Relaxed structures from a DFT study of these cases:
- an N vacancy with added F near the interface of h-BN on monolayer WSe2
- an N vacancy near the interface of h-BN on monolayer WSe2

They can include metastable forms and reference structures, such as a clean host or a free molecule. Learned potentials proposed many of the starting structures, and made any amorphous part.

A periodic cell (B84FN83Se32W16), relaxed in r2SCAN+rVV10:
216
Lattice="13.1978 0 0 0 11.4296 0 0 0 16.7688" pbc="T T T"
Se 1.428 1.703 1.563
Se 4.729 1.696 1.558
Se 8.03 1.704 1.564
Se 11.33 1.699 1.568
Se 3.081 4.552 1.56
Se 6.385 4.553 1.558
Se 9.684 4.551 1.569
Se 12.983 4.555 1.568
Se 1.429 7.411 1.56
Se 4.727 7.416 1.554
Se 8.031 7.41 1.558
Se 11.328 7.416 1.563
Se 3.082 10.272 1.556
Se 6.382 10.27 1.555
Se 9.683 10.275 1.557
Se 12.983 10.271 1.559
W 3.081 0.746 3.223
W 6.38 0.745 3.223
W 9.679 0.747 3.227
W 12.981 0.745 3.228
W 1.434 3.604 3.23
W 4.733 3.601 3.222
W 8.034 3.605 3.229
W 11.334 3.603 3.233
W 3.082 6.46 3.223
W 6.377 6.461 3.218
W 9.68 6.459 3.227
W 12.98 6.462 3.227
W 1.435 9.317 3.223
W 4.732 9.319 3.22
W 8.033 9.319 3.218
W 11.331 9.323 3.221
Se 1.432 1.7 4.892
Se 4.729 1.696 4.887
Se 8.026 1.7 4.889
Se 11.328 1.695 4.894
Se 3.086 4.555 4.889
Se 6.38 4.558 4.884
Se 9.683 4.554 4.898
Se 12.983 4.558 4.897
Se 1.433 7.412 4.888
Se 4.73 7.417 4.885
Se 8.023 7.415 4.878
Se 11.328 7.422 4.882
Se 3.085 10.27 4.888
Se 6.382 10.267 4.885
Se 9.681 10.27 4.887
Se 12.982 10.266 4.888
B 8.309 5.153 8.041
N 7.247 6.114 8.149
B 9.893 6.518 8.059
B 6.385 3.412 8.229
N 7.833 3.729 8.152
N 11.369 6.777 8.187
B 7.679 7.481 8.194
N 9.095 7.707 8.16
B 11.895 8.162 8.234
B 9.588 9.058 8.239
N 11.002 9.293 8.238
B 2.546 0.067 8.332
B 9.14 0.09 8.302
N 10.56 0.321 8.266
N 3.965 0.368 8.317
B 0.198 0.858 8.328
B 6.8 0.931 8.31
N 1.61 1.15 8.338
N 8.214 1.203 8.31
B 4.46 1.735 8.301
B 11.051 1.668 8.296
N 12.463 1.945 8.314
N 5.885 2.038 8.284
B 2.091 2.512 8.301
B 8.702 2.568 8.283
N 3.504 2.806 8.297
B 12.942 3.302 8.303
N 1.147 3.595 8.268
B 3.97 4.17 8.302
N 5.391 4.458 8.263
B 1.592 4.965 8.3
N 3.01 5.248 8.332
B 5.839 5.819 8.257
B 12.396 5.752 8.295
N 0.622 6.04 8.284
B 3.472 6.612 8.338
N 4.887 6.897 8.336
B 1.098 7.4 8.292
N 2.517 7.69 8.325
B 5.345 8.263 8.32
N 0.13 8.463 8.281
N 6.752 8.555 8.29
B 2.994 9.053 8.327
N 4.408 9.347 8.325
B 0.629 9.832 8.315
B 7.242 9.909 8.316
N 2.049 10.131 8.331
N 8.657 10.161 8.304
B 4.897 10.709 8.326
B 11.492 10.653 8.277
N 12.904 10.93 8.323
N 6.311 11.001 8.337
N 10.121 2.759 8.377
N 11.998 4.378 8.4
B 10.677 4.007 8.755
F 10.04 4.727 9.704
N 2.584 0.04 11.585
B 3.999 0.313 11.583
N 0.226 0.857 11.645
N 6.83 0.859 11.625
B 1.64 1.129 11.614
N 4.471 1.674 11.59
B 5.886 1.948 11.625
N 2.111 2.49 11.615
B 3.526 2.762 11.6
N 3.999 4.122 11.603
B 5.415 4.394 11.64
N 1.639 4.938 11.648
B 3.054 5.21 11.611
N 3.527 6.57 11.596
B 4.943 6.842 11.61
N 1.167 7.385 11.624
B 2.582 7.658 11.596
N 5.414 8.204 11.6
B 0.224 8.473 11.629
B 6.829 8.474 11.63
N 3.055 9.019 11.582
B 4.47 9.292 11.584
N 0.697 9.835 11.599
N 7.299 9.837 11.611
B 2.111 10.108 11.587
B 8.713 10.108 11.635
N 4.942 10.654 11.582
N 11.538 10.653 11.634
B 6.357 10.927 11.6
B 12.953 10.925 11.625
N 9.184 0.041 11.657
B 10.597 0.315 11.683
B 8.244 1.133 11.687
B 12.482 1.944 11.737
N 6.359 3.307 11.67
B 1.167 3.578 11.675
N 5.887 5.754 11.65
B 0.693 6.024 11.683
B 7.302 6.024 11.742
N 7.77 7.386 11.699
B 9.185 7.655 11.743
N 12.008 8.2 11.673
N 9.654 9.018 11.66
B 11.067 9.291 11.653
N 11.069 1.674 11.773
N 8.715 2.492 11.797
N 12.952 3.305 11.771
B 7.771 3.581 11.788
N 12.479 5.752 11.794
B 11.536 6.841 11.786
B 10.129 2.764 11.9
B 12.008 4.391 11.898
N 8.24 4.939 11.878
N 10.125 6.571 11.873
B 9.657 5.207 11.963
N 10.604 4.114 12.075
B 2.584 0.046 14.87
B 9.183 0.045 14.935
N 3.999 0.318 14.878
B 0.228 0.863 14.907
B 6.828 0.862 14.899
N 1.642 1.134 14.877
N 8.241 1.133 14.928
B 4.471 1.679 14.893
N 5.885 1.951 14.908
B 2.114 2.494 14.909
N 3.527 2.767 14.9
B 6.355 3.312 14.942
B 3.998 4.128 14.896
N 5.412 4.4 14.913
B 1.643 4.945 14.931
N 3.056 5.217 14.884
B 5.884 5.761 14.919
B 3.528 6.577 14.877
N 4.942 6.849 14.876
B 1.171 7.394 14.917
N 2.585 7.666 14.885
B 5.413 8.209 14.893
B 12.012 8.209 14.941
N 0.228 8.482 14.918
N 6.826 8.482 14.919
B 3.056 9.027 14.877
B 9.654 9.026 14.946
N 4.47 9.299 14.884
N 11.069 9.298 14.948
B 0.699 9.843 14.888
B 7.297 9.843 14.901
N 2.112 10.115 14.867
N 8.711 10.114 14.919
B 4.942 10.66 14.877
B 11.541 10.659 14.933
N 6.355 10.932 14.872
N 12.954 10.932 14.892
N 10.597 0.317 14.96
B 11.069 1.678 14.988
N 12.484 1.951 14.965
B 8.712 2.494 14.989
N 10.125 2.766 15.027
B 12.955 3.312 14.98
N 1.172 3.584 14.954
N 7.769 3.583 14.999
B 10.597 4.128 15.013
N 12.011 4.4 15.008
B 8.24 4.945 14.997
N 9.654 5.218 15.005
B 12.483 5.76 14.973
N 0.7 6.033 14.95
N 7.297 6.033 14.971
B 10.127 6.577 14.976
N 11.541 6.848 14.956
B 7.769 7.394 14.955
N 9.184 7.666 14.965

A periodic cell (B84FN83Se32W16), relaxed in r2SCAN+rVV10:
216
Lattice="13.1978 0 0 0 11.4296 0 0 0 16.7688" pbc="T T T"
Se 1.583 1.275 1.549
Se 4.871 1.274 1.549
Se 8.171 1.266 1.535
Se 11.479 1.266 1.533
Se 3.228 4.131 1.548
Se 6.518 4.126 1.533
Se 9.825 4.126 1.523
Se 13.136 4.124 1.53
Se 1.588 6.993 1.533
Se 4.868 6.993 1.538
Se 8.168 6.989 1.522
Se 11.481 6.99 1.519
Se 3.23 9.851 1.547
Se 6.515 9.853 1.535
Se 9.825 9.852 1.522
Se 13.139 9.855 1.531
W 3.228 0.322 3.217
W 6.525 0.321 3.208
W 9.827 0.32 3.197
W 13.128 0.322 3.206
W 1.578 3.18 3.211
W 4.878 3.179 3.212
W 8.173 3.173 3.189
W 11.48 3.174 3.188
W 3.227 6.038 3.208
W 6.52 6.035 3.19
W 9.825 6.036 3.183
W 13.136 6.035 3.183
W 1.579 8.894 3.205
W 4.877 8.894 3.208
W 8.173 8.899 3.184
W 11.482 8.903 3.179
Se 9.825 4.117 4.835
Se 8.163 6.997 4.832
Se 11.493 7.001 4.818
Se 1.573 1.275 4.878
Se 4.879 1.274 4.88
Se 8.18 1.275 4.867
Se 11.472 1.276 4.866
Se 3.227 4.134 4.878
Se 6.536 4.135 4.867
Se 13.117 4.137 4.864
Se 1.571 6.986 4.869
Se 4.88 6.987 4.871
Se 3.227 9.842 4.878
Se 6.533 9.843 4.869
Se 9.828 9.84 4.855
Se 13.12 9.844 4.866
F 9.87 6.035 6.896
B 10.143 6.865 7.929
N 11.499 7.014 8.334
N 9.153 7.813 8.31
B 2.525 0.174 8.376
B 9.125 0.157 8.44
N 3.94 0.433 8.355
N 10.535 0.448 8.424
B 0.163 1.008 8.413
B 6.755 0.96 8.41
N 1.577 1.27 8.407
B 4.403 1.798 8.373
N 5.822 2.059 8.399
N 12.401 2.096 8.445
B 2.028 2.636 8.4
N 3.457 2.893 8.383
N 1.062 3.725 8.418
B 3.948 4.248 8.405
N 5.377 4.509 8.441
B 1.57 5.072 8.414
N 2.999 5.333 8.403
B 12.389 5.896 8.421
N 0.62 6.155 8.42
B 3.502 6.683 8.406
N 4.936 6.937 8.434
B 1.121 7.512 8.404
B 7.76 7.484 8.403
N 2.546 7.773 8.387
B 5.38 8.305 8.407
B 11.978 8.364 8.408
N 0.192 8.618 8.425
N 6.797 8.568 8.406
B 3.009 9.138 8.374
B 9.615 9.168 8.402
N 4.427 9.397 8.371
N 11.028 9.444 8.396
B 7.248 9.941 8.398
B 0.654 9.98 8.398
N 2.067 10.239 8.374
N 8.658 10.232 8.431
B 4.882 10.764 8.36
B 11.491 10.802 8.403
N 6.296 11.028 8.374
N 12.903 11.073 8.396
N 8.168 1.224 8.46
B 10.996 1.811 8.466
B 8.634 2.565 8.522
N 10.033 2.881 8.545
B 6.305 3.416 8.455
B 12.817 3.474 8.463
N 7.725 3.67 8.54
N 11.817 4.564 8.522
B 5.91 5.848 8.466
N 7.373 6.089 8.511
B 10.347 4.277 8.623
B 8.346 4.96 8.618
N 2.529 0.17 11.641
B 3.942 0.442 11.644
B 1.586 1.259 11.65
N 3.471 6.701 11.649
B 11.483 6.973 11.647
N 1.115 7.517 11.644
B 2.529 7.79 11.644
B 9.128 7.788 11.647
N 5.357 8.334 11.646
N 11.956 8.334 11.637
B 0.172 8.606 11.641
B 6.771 8.605 11.648
N 9.599 9.15 11.641
N 3 9.15 11.639
B 4.414 9.422 11.641
B 11.013 9.422 11.642
N 0.643 9.967 11.642
N 7.242 9.966 11.647
B 2.057 10.239 11.64
N 4.885 10.783 11.641
B 6.299 11.055 11.65
N 9.127 0.169 11.665
B 10.542 0.441 11.668
N 0.172 0.986 11.656
N 6.77 0.986 11.662
B 8.184 1.257 11.676
N 4.414 1.802 11.652
N 11.013 1.802 11.682
B 5.828 2.074 11.665
B 12.427 2.075 11.671
N 2.057 2.619 11.652
N 8.656 2.618 11.691
B 3.471 2.891 11.654
B 10.07 2.89 11.692
N 6.299 3.435 11.679
N 12.898 3.436 11.67
B 1.115 3.708 11.659
B 7.713 3.707 11.69
N 3.943 4.252 11.659
N 10.541 4.251 11.689
B 5.356 4.524 11.669
B 11.956 4.524 11.672
N 1.586 5.068 11.655
N 8.184 5.067 11.687
B 3 5.34 11.654
B 9.599 5.341 11.675
N 5.828 5.884 11.666
N 12.427 5.885 11.655
B 0.643 6.157 11.651
B 7.242 6.157 11.669
N 10.07 6.7 11.654
B 4.885 6.973 11.654
N 7.714 7.517 11.653
B 8.656 10.238 11.651
N 11.484 10.783 11.652
B 12.898 11.055 11.65
B 2.531 0.169 14.886
B 9.13 0.169 14.888
N 3.946 0.44 14.902
N 10.544 0.44 14.903
B 0.176 0.986 14.887
B 6.775 0.986 14.89
N 1.589 1.257 14.865
N 8.188 1.257 14.869
B 4.418 1.801 14.905
B 11.017 1.801 14.906
N 5.832 2.074 14.905
N 12.431 2.074 14.903
B 2.061 2.617 14.89
B 8.66 2.617 14.896
N 3.475 2.889 14.903
N 10.074 2.889 14.907
B 6.303 3.435 14.909
B 12.902 3.435 14.905
N 1.119 3.706 14.904
N 7.718 3.706 14.912
B 3.946 4.251 14.904
B 10.545 4.251 14.906
N 5.359 4.523 14.903
N 11.958 4.523 14.902
B 1.589 5.067 14.905
B 8.188 5.067 14.911
N 3.003 5.34 14.902
N 9.602 5.34 14.905
B 5.831 5.884 14.889
B 12.43 5.884 14.885
N 0.646 6.155 14.899
N 7.245 6.155 14.904
B 3.475 6.701 14.885
B 10.074 6.701 14.883
N 4.889 6.972 14.863
N 11.488 6.972 14.856
B 1.118 7.516 14.895
B 7.717 7.516 14.899
N 2.533 7.789 14.893
N 9.132 7.789 14.893
B 5.36 8.332 14.885
B 11.959 8.332 14.879
N 0.175 8.604 14.891
N 6.774 8.604 14.896
B 3.004 9.15 14.896
B 9.602 9.15 14.895
N 4.418 9.421 14.899
N 11.017 9.421 14.895
B 0.646 9.966 14.895
B 7.245 9.966 14.898
N 2.06 10.238 14.893
N 8.659 10.238 14.894
B 4.889 10.782 14.903
B 11.488 10.782 14.902
N 6.303 11.055 14.9
N 12.902 11.055 14.897

A periodic cell (B84FN83Se32W16, charge +2), relaxed in r2SCAN+rVV10:
216
Lattice="13.1978 0 0 0 11.4296 0 0 0 16.7688" pbc="T T T"
Se 1.552 0.923 1.566
Se 4.854 0.929 1.573
Se 8.149 0.926 1.579
Se 11.445 0.928 1.571
Se 3.202 3.785 1.568
Se 6.502 3.783 1.578
Se 9.793 3.788 1.577
Se 13.096 3.782 1.567
Se 1.551 6.642 1.563
Se 4.854 6.638 1.572
Se 8.147 6.643 1.577
Se 11.444 6.64 1.571
Se 3.202 9.498 1.568
Se 6.499 9.502 1.576
Se 9.794 9.499 1.576
Se 13.094 9.503 1.566
W 1.552 2.83 3.23
W 4.851 2.833 3.239
W 8.149 2.83 3.246
W 11.449 2.833 3.237
W 3.2 5.69 3.231
W 6.501 5.687 3.243
W 9.796 5.691 3.241
W 13.101 5.688 3.23
W 1.549 8.548 3.229
W 4.85 8.545 3.236
W 8.147 8.547 3.244
W 11.448 8.548 3.235
W 3.202 11.403 3.233
W 6.5 11.405 3.242
W 9.8 11.404 3.241
W 13.099 11.406 3.232
Se 1.551 0.925 4.894
Se 4.847 0.927 4.901
Se 8.149 0.922 4.908
Se 11.453 0.927 4.9
Se 3.196 3.788 4.895
Se 6.497 3.782 4.911
Se 9.801 3.787 4.907
Se 13.102 3.783 4.893
Se 1.552 6.644 4.891
Se 4.844 6.639 4.899
Se 8.145 6.643 4.913
Se 11.453 6.641 4.895
Se 3.197 9.498 4.895
Se 6.493 9.501 4.906
Se 9.8 9.497 4.904
Se 13.099 9.504 4.895
B 2.568 0.28 8.336
N 3.982 0.548 8.332
B 0.213 1.095 8.335
B 4.448 1.905 8.321
N 5.865 2.178 8.342
N 12.459 2.19 8.335
B 2.102 2.72 8.328
N 3.51 2.995 8.332
B 12.967 3.53 8.303
N 1.162 3.815 8.307
B 10.685 4.279 8.345
B 3.97 4.355 8.331
N 12.017 4.64 8.29
B 1.633 5.175 8.287
N 3.038 5.449 8.291
F 9.764 5.48 8.311
B 12.498 6.005 8.297
N 0.689 6.27 8.297
B 3.506 6.811 8.301
N 11.549 7.097 8.344
B 1.163 7.636 8.306
N 2.57 7.902 8.297
B 12.019 8.478 8.348
N 0.22 8.724 8.339
B 3.042 9.263 8.312
N 4.457 9.53 8.336
B 0.69 10.087 8.327
N 2.098 10.351 8.325
B 4.925 10.891 8.329
N 6.343 11.158 8.339
N 12.933 11.169 8.333
B 9.162 0.289 8.393
N 10.574 0.563 8.391
B 6.806 1.09 8.374
N 1.622 1.368 8.354
N 8.22 1.384 8.445
B 11.052 1.911 8.388
N 5.382 4.629 8.43
B 10.179 6.936 8.367
N 4.919 7.083 8.364
B 5.391 8.442 8.378
N 6.815 8.697 8.427
B 9.637 9.273 8.386
N 11.049 9.536 8.359
B 7.28 10.068 8.368
N 8.695 10.349 8.381
B 11.523 10.904 8.351
N 10.089 3.03 8.465
B 6.306 3.529 8.476
B 5.83 5.994 8.488
N 9.159 7.874 8.454
B 8.661 2.74 8.585
B 7.726 7.604 8.573
N 7.706 3.805 8.803
N 7.236 6.261 8.804
B 7.808 5.097 9.408
N 8.158 5.163 10.989
B 9.631 5.447 11.339
B 7.692 3.758 11.446
B 7.204 6.296 11.445
N 10.531 4.356 11.454
N 10.062 6.795 11.456
N 2.524 0.272 11.64
N 0.166 1.089 11.625
B 1.583 1.36 11.638
N 11.006 1.906 11.607
B 12.426 2.175 11.617
N 2.054 2.722 11.634
N 8.652 2.723 11.577
B 10.07 2.984 11.552
N 6.301 3.538 11.604
N 12.892 3.539 11.597
B 1.114 3.81 11.625
N 3.943 4.354 11.647
B 5.345 4.623 11.622
B 11.962 4.627 11.56
N 1.584 5.17 11.621
B 2.997 5.444 11.647
N 5.83 5.984 11.601
N 12.423 5.985 11.563
B 0.646 6.26 11.612
B 11.49 7.075 11.564
N 1.111 7.619 11.62
N 7.711 7.613 11.577
B 2.526 7.894 11.646
B 9.124 7.897 11.557
N 11.95 8.432 11.605
B 0.171 8.708 11.627
N 9.593 9.245 11.621
N 2.996 9.252 11.644
B 11.011 9.523 11.63
N 0.638 10.068 11.629
B 2.053 10.341 11.642
N 11.478 10.883 11.638
B 12.895 11.156 11.636
N 9.122 0.269 11.671
B 3.937 0.542 11.663
B 10.537 0.54 11.65
N 6.767 1.086 11.674
B 8.177 1.349 11.668
N 4.412 1.905 11.666
B 5.82 2.167 11.669
B 3.466 2.991 11.655
N 3.47 6.803 11.653
B 4.875 7.081 11.66
N 5.353 8.434 11.662
B 6.76 8.712 11.665
B 4.406 9.526 11.665
N 7.238 10.065 11.679
B 8.649 10.338 11.671
N 4.881 10.884 11.666
B 6.291 11.153 11.684
N 10.068 2.982 14.833
N 7.711 3.8 14.844
B 10.54 4.343 14.842
N 11.952 4.616 14.846
B 8.181 5.16 14.848
N 9.596 5.433 14.823
B 12.424 5.977 14.849
N 7.239 6.248 14.837
B 10.069 6.794 14.839
N 11.481 7.066 14.82
B 2.525 0.262 14.9
B 9.125 0.262 14.883
N 3.939 0.533 14.905
N 10.538 0.534 14.877
B 0.17 1.078 14.892
B 6.768 1.078 14.9
N 1.583 1.351 14.871
N 8.182 1.351 14.857
B 4.41 1.894 14.902
B 11.011 1.894 14.871
N 5.826 2.167 14.897
N 12.424 2.167 14.879
B 2.054 2.71 14.883
B 8.654 2.71 14.85
N 3.469 2.982 14.883
B 6.296 3.527 14.881
B 12.896 3.527 14.876
N 1.112 3.799 14.88
B 3.938 4.343 14.895
N 5.354 4.616 14.875
B 1.582 5.16 14.891
N 2.997 5.432 14.9
B 5.823 5.977 14.863
N 0.639 6.248 14.867
B 3.468 6.793 14.895
N 4.882 7.066 14.858
B 1.112 7.609 14.887
B 7.711 7.61 14.861
N 2.526 7.881 14.902
N 9.125 7.882 14.853
B 5.354 8.426 14.884
B 11.954 8.426 14.861
N 0.169 8.697 14.872
N 6.769 8.697 14.872
B 2.997 9.242 14.914
B 9.597 9.243 14.884
N 4.412 9.514 14.907
N 11.011 9.514 14.877
B 0.641 10.058 14.903
B 7.239 10.059 14.905
N 2.054 10.331 14.908
N 8.653 10.331 14.894
B 4.882 10.875 14.92
B 11.482 10.875 14.897
N 6.297 11.148 14.919
N 12.896 11.147 14.904

A periodic cell (B84FN83Se32W16, charge +2), relaxed in r2SCAN+rVV10:
216
Lattice="13.1978 0 0 0 11.4296 0 0 0 16.7688" pbc="T T T"
Se 1.527 1.027 1.572
Se 4.827 1.03 1.569
Se 8.128 1.028 1.571
Se 11.427 1.031 1.572
Se 3.174 3.886 1.573
Se 6.478 3.882 1.572
Se 9.776 3.886 1.574
Se 13.075 3.884 1.575
Se 1.526 6.741 1.572
Se 4.826 6.738 1.569
Se 8.128 6.741 1.571
Se 11.427 6.739 1.574
Se 3.176 9.598 1.569
Se 6.475 9.603 1.567
Se 9.778 9.6 1.569
Se 13.074 9.602 1.57
W 3.179 0.074 3.235
W 6.477 0.077 3.233
W 9.779 0.076 3.236
W 13.077 0.076 3.236
W 1.527 2.932 3.24
W 4.827 2.933 3.237
W 8.128 2.931 3.24
W 11.426 2.934 3.242
W 3.176 5.79 3.236
W 6.477 5.787 3.235
W 9.778 5.788 3.239
W 13.078 5.788 3.24
W 1.527 8.647 3.235
W 4.827 8.646 3.232
W 11.427 8.647 3.236
W 8.126 8.65 3.232
Se 1.529 1.023 4.899
Se 4.827 1.027 4.899
Se 8.125 1.023 4.9
Se 11.429 1.027 4.901
Se 3.176 3.888 4.901
Se 6.476 3.883 4.901
Se 9.775 3.884 4.911
Se 13.074 3.885 4.908
Se 1.529 6.744 4.902
Se 4.826 6.741 4.896
Se 8.125 6.744 4.895
Se 11.427 6.743 4.902
Se 3.178 9.598 4.897
Se 6.473 9.604 4.894
Se 9.776 9.6 4.895
Se 13.076 9.603 4.899
B 2.531 0.256 8.344
N 3.944 0.536 8.343
N 10.545 0.529 8.336
B 4.416 1.895 8.344
B 2.064 2.7 8.341
N 3.475 2.981 8.344
B 3.934 4.34 8.335
N 5.357 4.621 8.347
B 8.042 5.169 8.349
N 2.993 5.43 8.337
F 9.508 5.537 8.306
B 5.783 5.988 8.343
N 7.215 6.274 8.316
B 3.453 6.794 8.344
B 10.085 6.933 8.345
B 7.684 7.643 8.289
N 2.512 7.876 8.337
N 9.108 7.909 8.281
B 5.339 8.436 8.335
N 6.76 8.713 8.313
B 2.991 9.239 8.33
B 9.596 9.284 8.29
N 4.407 9.52 8.332
N 11.011 9.508 8.312
B 0.643 10.05 8.33
B 7.235 10.079 8.306
N 2.052 10.325 8.336
N 8.651 10.35 8.309
B 4.883 10.882 8.325
B 11.493 10.872 8.303
N 12.9 11.138 8.317
N 6.302 11.164 8.318
B 9.131 0.275 8.358
B 0.185 1.063 8.352
B 6.779 1.092 8.355
N 1.591 1.343 8.364
N 8.2 1.373 8.424
N 5.838 2.179 8.363
N 12.438 2.152 8.432
B 6.293 3.531 8.374
N 1.12 3.79 8.351
N 7.745 3.817 8.447
B 1.584 5.151 8.365
N 0.622 6.23 8.412
N 4.867 7.075 8.364
B 1.102 7.596 8.359
B 11.956 8.426 8.373
N 0.16 8.684 8.367
B 11.033 1.865 8.475
B 12.927 3.502 8.478
N 11.464 7.034 8.465
B 8.69 2.709 8.569
B 12.428 5.939 8.57
N 10.1 2.946 8.797
N 11.987 4.579 8.795
B 10.818 4.025 9.402
N 10.58 4.299 10.981
B 9.598 5.433 11.331
B 10.076 2.907 11.438
B 12.03 4.599 11.439
N 8.216 5.133 11.448
N 10.092 6.758 11.45
B 7.729 3.77 11.544
B 11.511 7.045 11.546
N 9.149 0.234 11.648
B 8.202 1.315 11.647
N 4.438 1.871 11.649
N 11.033 1.872 11.598
B 5.849 2.139 11.645
B 12.455 2.134 11.624
N 8.682 2.688 11.565
N 6.328 3.504 11.606
N 12.916 3.504 11.601
N 3.968 4.32 11.645
B 5.379 4.592 11.625
N 12.446 5.948 11.566
N 5.855 5.952 11.604
B 7.259 6.23 11.56
N 3.495 6.768 11.645
B 4.907 7.043 11.632
N 7.736 7.583 11.564
B 9.142 7.86 11.563
N 5.379 8.401 11.621
N 11.975 8.395 11.61
B 0.197 8.673 11.65
B 6.788 8.676 11.615
N 3.021 9.218 11.643
N 9.62 9.212 11.61
B 4.434 9.491 11.64
B 11.033 9.488 11.633
N 7.264 10.033 11.627
B 8.674 10.301 11.641
N 4.907 10.851 11.639
B 6.318 11.121 11.648
N 2.55 0.238 11.651
B 3.964 0.509 11.653
B 10.56 0.498 11.657
N 0.191 1.054 11.656
N 6.794 1.054 11.65
B 1.611 1.325 11.665
N 2.079 2.687 11.666
B 3.496 2.959 11.66
B 1.147 3.776 11.664
N 1.609 5.135 11.658
B 3.028 5.409 11.658
B 0.676 6.226 11.652
N 1.136 7.583 11.656
B 2.554 7.858 11.656
N 0.663 10.032 11.652
B 2.08 10.306 11.654
N 11.504 10.847 11.655
B 12.92 11.119 11.661
N 8.21 1.323 14.842
B 8.681 2.682 14.843
N 10.096 2.955 14.828
N 7.74 3.772 14.843
B 10.567 4.315 14.842
N 11.98 4.588 14.841
B 8.209 5.132 14.842
N 9.625 5.405 14.819
N 7.267 6.22 14.839
B 10.097 6.767 14.835
N 11.51 7.038 14.818
N 9.154 7.854 14.849
B 2.554 0.234 14.9
B 9.152 0.234 14.87
N 3.967 0.505 14.902
N 10.567 0.506 14.869
B 0.199 1.05 14.893
B 6.796 1.05 14.887
N 1.611 1.323 14.873
B 4.439 1.865 14.903
B 11.039 1.866 14.866
N 5.854 2.139 14.892
N 12.453 2.139 14.875
B 2.084 2.682 14.891
N 3.497 2.954 14.893
B 6.324 3.499 14.88
B 12.925 3.499 14.877
N 1.141 3.771 14.887
B 3.968 4.315 14.902
N 5.382 4.588 14.879
B 1.612 5.132 14.899
N 3.025 5.404 14.907
B 5.852 5.949 14.863
B 12.453 5.95 14.85
N 0.668 6.22 14.874
B 3.497 6.765 14.897
N 4.911 7.037 14.857
B 1.141 7.581 14.896
B 7.739 7.581 14.858
N 2.554 7.854 14.907
B 5.382 8.397 14.88
B 11.982 8.398 14.866
N 0.198 8.669 14.883
N 6.797 8.669 14.868
B 3.026 9.214 14.915
B 9.625 9.215 14.877
N 4.441 9.486 14.904
N 11.039 9.486 14.877
B 0.669 10.03 14.909
B 7.267 10.03 14.891
N 2.082 10.303 14.91
N 8.682 10.303 14.879
B 4.911 10.847 14.912
B 11.511 10.847 14.895
N 6.325 11.12 14.904
N 12.924 11.12 14.906
